## SiO2 on the polar faces of 4H-SiC (model 4), Si atom (bonded to 4 O at 1.62 to 1.65 Å; 1.8 Å into the amorphous SiO2 from the interface at the Si face (0001) of 4H-SiC) in a stack
PBEsol ΔSCF on HSE06 geometries results
remark: atoms' shifts narrowly missed their lab check; one small model of the interface; the frozen core made Si's shifts 12% too large in test molecules; includes this model's interface dipole
Si 2p CLS vs. mean BE inside 4H-SiC: 2.25 eV
initial-state Si 2p core-level BE shift with the mean line inside the 4H-SiC taken as zero: 1.02 eV
Si 2p final-state shift vs. the mean BE inside the 4H-SiC: 1.23 eV

## Ru in P63/mmc, Zr on Ru's site at the coherent twin boundary on (10-12)
DFT-r2SCAN results
remark: not checked against measurements
ΔE$_{seg}$ (smaller-volume site in the fault plane, negative = segregation favored): 0.263 eV
minimum segregation energy among sites near the fault, negative if attractive: -1.050 eV

## Y-doped wurtzite GaN with Y on 16.7% of cation sites, unstressed, one Ga$_{40}$Y$_{8}$N$_{48}$ SQS, +P to −P along the lowest unconstrained path located, 48 f.u. switched
r2SCAN+rVV10 results
average volume per cation in the transition-state structure: 24.97 Å³
saddle-point c/a ratio: 1.602
theoretical bandgap energy (at the transition state): 2.04 eV

## cluster of 4 copper atoms on a (100)-oriented Si$_{0.5}$Ge$_{0.5}$ substrate whose (2×1) surface is passivated with one H per dimer atom, most favorable adsorption geometry found, cluster unreacted with the surface
HSE06+D3(BJ)//r2SCAN+rVV10 results
remark: the same calculation in r2SCAN+rVV10 missed its lab check; rests on an intact structure that is metastable against reacting with the surface; the flat form isn't level
E$_{b}$ = (E$_{slab}$ + n E$_{atom}$ − E$_{cluster}$/slab)/n: 2.28 eV
ΔE of fission into supported clusters of size 2 and 2: 0.71 eV

## amorphous Si$_{3}$N$_{4}$, surface groups: 4.3 NH$_{2}$/nm² + 4.3 NH/nm², reaction [C11H19O2]* + Ru(EtCp)2 → EtCp* + [C11H19O2]Ru(EtCp) (Ru(EtCp)2 = bis(ethylcyclopentadienyl)ruthenium) at a full inhibitor layer of 2,2,6,6-tetramethyl-3,5-heptanedione (enol) (bound by Hthd + NH2* → C11H19O2* + NH3; 1.7 per nm²), lateral cell area 1.16 nm², under 10 Pa of gas
transition-state theory on r2SCAN+rVV10 results
remark: not checked against measurements; from a constrained structure, not a true saddle; its edge-sharing tetrahedra may be unusually reactive; one patch of a glass that a learned potential made; the slab has a lower form; with estimated vibrations
log₁₀ of the Arrhenius prefactor for the surface reaction starting from the adsorbed state, in s⁻¹, at 250 °C: 12.9
log10 of the forward rate constant from the adsorbed state (s⁻¹) at 250 °C: -88.3

## (111) twin grain boundary of β-Ga$_{2}$O$_{3}$
DFT-r2SCAN results
remark: not checked against measurements
work of separation, W$_{sep}$: 2.35 J/m^2

## PtAl2 in Fm-3m, interstitial Cl, most stable site, Cl next to 3 Pt and 4 Al, host Al displaced off the lattice sites
DFT-r2SCAN results
nearest Cl–Pt separation: 2.44 angstrom
nearest Cl–Al separation: 2.50 angstrom
Cl–vacancy distance (vacancy on the nearest ideal Al site): 0.77 angstrom

## amorphous HfO$_{2}$ with 6.7 × 10¹⁴ OH cm⁻² originally, after conversion of 6.7 × 10¹⁴ cm⁻² of them to Br, removal of one surface atom as HfBr4(g), lateral cell area of 1.20 nm²
RPBE//r2SCAN+rVV10 results
remark: not checked against measurements; a rebuilt layer, which a real surface needn't reach; an upper bound; one patch of a glass that a learned potential made
energy required for removal at the least strongly held site found, any ligands being taken from the surface: 0.95 eV

## rutile PtO$_{2}$, r2SCAN-optimized geometry
PBEsol + Boltzmann transport with a constant mean free path results
remark: the same calculation in r2SCAN missed its lab check; it has a gap, or nearly one, in some functional, so may be no metal; the lattice has imaginary phonons at 295 K in one or more functionals; a component's sign depends on the scattering that is assumed
ordinary R$_{H}$ at 295 K (H ∥ a, low-field limit, negative if electron-like): -2.11 ×10⁻¹⁰ m³/C
weak-field ordinary Hall constant at 295 K for a c-axis field (positive if hole-like): 1.23 ×10⁻¹⁰ m³/C
directionally averaged low-field Hall coefficient R$_{0}$ at T = 295 K: -1.00 ×10⁻¹⁰ m³/C

## Σ29 (520)[001] symmetric tilt grain boundary in fluorite NiSi2
DFT-PBEsol results
remark: not checked against measurements; a lower structure may exist; may depend on the cell's size
work of separation, W$_{sep}$: 2.25 J/m^2

## tetragonal (P42/nmc) HfO2 with Zr on 25% of the cation sites, with the dopants filling adjacent cation planes in turn, normal to the polar phase's b axis, stress-free, Hf24Zr8O64 cell
r2SCAN+rVV10 results
remark: not checked against measurements
bulk modulus (Voigt–Reuss–Hill average): 206 GPa
arithmetic mean of the Voigt and Reuss shear moduli: 75 GPa

## amorphous oxide of In and Ga in the atomic ratio 3:1, mean spectrum of 8 random O atoms, defect-free quenched configuration #3, spectral broadening 1 eV, measured ZnO peak used as the energy calibration standard
r2SCAN with half a core hole results
remark: not checked against measurements; a learned potential made the glass
O K-edge XAS peak cross-section (1st of 2 peaks): 1.04 Mb
oxygen K-edge photoabsorption cross section at peak 2 of 2: 0.83 Mb